trigonal Y3LuO6 in P3m1, with the lattice vectors of La3LuO6; DD-RSH-CAM; theoretical minimum direct band gap 6.168 eV
rhombohedral YSc2AlO6 in R3; PBEsol; average electronic part of the relative permittivity 4.156; long-wavelength index of refraction (isotropic average) 2.039; birefringence n_∥ − n_⊥ relative to the optic axis -0.060
cubic Cs2ZnGeCl6 in Fm-3m; PBEsol (remark: doubtful: two programs disagree under PBEsol); cell volume per atom 26.4 Å³ per atom
rhombohedral InSbO3 in R3m; PBEsol; c13 39.41 GPa; c33 93.12 GPa; c44 16.36 GPa; Poisson's ratio (Hill) 0.359; aggregate compressional wave velocity V_P 4.311 km s⁻¹; polycrystalline transverse sound velocity 2.021 km s⁻¹
tetragonal Nb8Ag in I4/mmm, -0.5% (001) biaxial strain; r²SCAN+SOC; density of states N(E) averaged over approximately E_F ± 0.2 eV 0.927 states/eV per atom
tetragonal BaSc2Y in P4/mmm; HSE06 (remark: without LO-TO splitting); highest optical phonon frequency at Γ 177 cm^-1
orthorhombic K3AgCl4 in Cmmm, with the lattice vectors of K3NaCl4; GW (G0W0 from HSE06); theoretical energy gap 6.02 eV
tetragonal ScNb2Mn3 in P4/mmm; HSE06; density of states N(E) averaged over approximately E_F ± 0.2 eV 0.567 states/eV per atom; spin polarisation of the electronic states near the Fermi level -14.85 %; maximum spin magnetic moment on a single atom 3.936 μB
K3H2Br in P-3m1; PBEsol+D3(BJ)-ATM (remark: without LO-TO splitting); highest optical phonon frequency at Γ 733 cm^-1
monoclinic Cs4Cu4Te3Se in Cm; evGW@r²SCAN; theoretical energy gap 2.38 eV
Rb4HClBr2 in P2/m; HSE06; theoretical minimum direct band gap 4.685 eV
trigonal ZrSnS2Te2 in P3m1, -1.5% uniaxial strain parallel to [11-20]; HSE06+D3(BJ); theoretical energy gap 0.00 eV
monoclinic Rb2PdF2IBr in Pm; r²SCAN; avg. NN distance (Br) 2.384 angstrom; avg. NN distance (I) 2.557 angstrom
tetragonal Co3GeAl2 in P4/mmm; LDA (remark: doubtful); heat of formation -0.52 eV atom⁻¹
orthorhombic Cs2GeP2 in Ibam; PBEsol; m_e* 0.84 m_0
monoclinic AuPS2 in Pm; rVV10 (remark: doubtful); m_h* (harmonic average over directions) 0.959 m_0
LaRuRh in Imma; HSE06; theoretical energy gap 0.00 eV
tetragonal Fe6ZnGe in P4/mmm, +1.6% (001) biaxial strain; r²SCAN; strain perpendicular to the (001) plane -2.531 %
monoclinic Sr9P5N in Cm; HSE06 (remark: doubtful: the cell and its end members may not have kept one structure); mixing energy relative to Sr3N2 and Sr3P2 in the C2/m structure 45.77 meV atom⁻¹
rhombohedral Ag2SnGeCl6 in R3; PBEsol; bulk elastic modulus 14 GPa
CsMgH3 in R-3m; PBEsol; heat of formation -0.29 eV atom⁻¹
orthorhombic Mg3Te2Se in Immm; LDA; theoretical minimum direct band gap 0.408 eV
KTaAs2 in I-42d, +0.8% biaxial strain in the (001) plane; PBEsol; cell volume per atom 33.3 Å³ per atom
cubic Rb2MgCdF6 in Fm-3m, +1.5% (001) biaxial strain; r²SCAN; lowest Γ-point phonon frequency excluding acoustic modes (imaginary reported as negative) 80.91 cm^-1; average electronic part of the relative permittivity 2.205; long-wavelength index of refraction (isotropic average) 1.485; birefringence n_∥ − n_⊥ relative to the optic axis -0.002
In4As2NP in Cm, +1% uniaxial strain along [001]; r²SCAN; longest As bond length in the first coordination shell 2.704 angstrom; avg. transverse strain ε_T -0.292 %
triclinic CdZnSi2SbP3 in P1, external pressure of 8 GPa; r²SCAN (remark: without LO-TO splitting); highest optical phonon frequency at Γ 529 cm^-1
trigonal InGa5As6 in P3m1; PBEsol; cell volume per atom 23.6 Å³ per atom
tetragonal ordered Mg0.5Zn0.5O in P-4m2, -1% uniaxial strain parallel to [001]; BLYP; strain energy E_s 0.217 meV atom⁻¹; applied uniaxial stress (σ > 0 for tension) -0.501 GPa
monoclinic InGa3As3Sb in Pm; r²SCAN; average distance from the As site to its 4 nearest neighbors 2.533 angstrom
orthorhombic Zn2HgSTe2 in Imm2, with the lattice vectors of Cd2HgSTe2; PBEsol (remark: without LO-TO splitting); highest optical phonon frequency at Γ 202 cm^-1
tetragonal Sc2MoSi5 in I4mm; AM05 (remark: doubtful: it includes the strain energy of another functional's geometry); heat of formation -0.38 eV atom⁻¹
trigonal Zn5CdTe6 in P31m; r²SCAN; lattice parameter a 7.559 angstrom; unit cell dimension c 7.181 angstrom; crystallographic density D_x 5.631 g/cm^3; avg. NN distance r_NN 2.660 angstrom